First-principles data

wurtzite CdS in P6₃mc; LDA; directionally averaged hole effective mass (harmonic mean) 0.281 m_0 [observed: hole mass = 0.8 m_e (300 K)]
AgCd₄GaO₆ in P2/m; MACE-MPA-0 (machine-learned potential); bulk modulus K 94 GPa